1. Ba2MgAu3Zn4 in P-4m2, Ag substituting for Mg, 1 in 4: optB88-vdW electronic DOS in a window of about ±0.4 eV centered on the Fermi energy 0.490 states/eV per atom
2. InGaTe₂ in P-3m1, nanosheet, 2 layers: optB88-vdW IP 5.12 eV